Q: What does r2SCAN give for the point defect Cl_Se (site 1 of 6) in triclinic Cs₂ZnP₂Se₆ [P-1, No. 2] (sublattice concentration 1/24)?
A: The net spin magnetic moment per cell is 1.002 Bohr magnetons and the largest atomic spin magnetic moment is 0.200 Bohr magnetons.

Q: What does r2SCAN give for the point defect Hf_Eu in hexagonal EuAg₅ [P6/mmm, No. 191] (sublattice concentration 1/6)?
A: The DOS near E_F (about ±0.4 eV) is 1.013 states/eV per atom, the spin polarization ratio near the Fermi energy is 60.00 %, the net spin magnetic moment per cell is 37.77 Bohr magnetons and the largest atomic spin magnetic moment is 6.997 Bohr magnetons.